Calculations on WPtRu intermetallic [#129] with HSE06 yield a min. optical phonon freq. at Γ (imag. as negative) of 49.57 cm^-1.
Calculations on ordered Cd0.4Hg0.6S0.2Te0.8 [#8] (uniaxially strained by -2.4% along [010]) with r2SCAN yield a min. optical phonon freq. at Γ (imag. as negative) of 15.35 cm^-1.
With PBEsol, we obtain for ordered SrRu2Si1.5Ge0.5 [#38] (P = 5 GPa) a min. optical phonon freq. at Γ (imag. as negative) of 121.1 cm^-1.
Calculations on calcium metastannate [#12] with PBEsol yield a min. optical phonon freq. at Γ (imag. as negative) of 63.72 cm^-1, an average ε∞ of 3.931 and a n∞ (orientational average) of 1.983.
With PBEsol, we obtain for Sc3Ni2Zn [P4/mmm] a min. optical phonon freq. at Γ (imag. as negative) of 93.82 cm^-1.
Calculations on Ga4N3P [#6] (fixed Al4N3P cell) with PBEsol yield a min. optical phonon freq. at Γ (imag. as negative) of 74.02 cm^-1.
With PBEsol, we obtain for Ir4P4Te3S [R3] a min. optical phonon freq. at Γ (imag. as negative) of 106.1 cm^-1.
Calculations on GeSiW [#123] with PET-OMat-S (machine-learned potential) yield a min. optical phonon freq. at Γ (imag. as negative) of 118.9 cm^-1.
Calculations on ordered SnCdSe1.5Te0.5 [#6] (fixed Zn2Cd2Se3Te cell) with r2SCAN yield a min. optical phonon freq. at Γ (imag. as negative) of 25.26 cm^-1.
Calculations on CNTiV [#160] (P = 7.5 GPa) with LDA yield a min. optical phonon freq. at Γ (imag. as negative) of 218.1 cm^-1.
With N12, we obtain for NH4At [Imm2] a min. optical phonon freq. at Γ (imag. as negative) of 74.29 cm^-1, an average ε∞ of 3.006 and a n∞ (orientational average) of 1.734.
With GFN1-xTB (tight binding), we obtain for hcp elemental ruthenium (ε = +2% along [1-100], all other strain components zero) a min. optical phonon freq. at Γ (imag. as negative) of 149.2 cm^-1.
Calculations on Sc3Tl2InTe6 (scandium thallium indium telluride) [#12] with PBEsol yield a min. optical phonon freq. at Γ (imag. as negative) of 39.13 cm^-1.
Calculations on Ba2Ta2O7 [Imma] with SevenNet-l3i5 (machine-learned potential) yield a min. optical phonon freq. at Γ (imag. as negative) of -60.17 cm^-1.
With PBEsol, we obtain for Cu2CdTiS4 (copper cadmium titanium sulfide) [#121] (uniaxially strained by -1% along [100]) a min. optical phonon freq. at Γ (imag. as negative) of 57.67 cm^-1.
Calculations on AlB2BaGaO7 [#146] (uniaxially strained by -1.2% along [11-20]) with r2SCAN yield a min. optical phonon freq. at Γ (imag. as negative) of 14.03 cm^-1, an average ε∞ of 2.487 and a n∞ (orientational average) of 1.577.